Calculated properties

copper tin antimonide (Cu12Sn3Sb) [Pmm2], -1.5% biaxial strain in the (001) plane by GGA-PBE => mean atomic volume 14.6 Å³ per atom
Fe-Pt-Co compound FePt3Co2 [Pmmm] by EAM (force field) => modulus of rigidity (Hill average) 63.43 GPa, E_VRH 174.2 GPa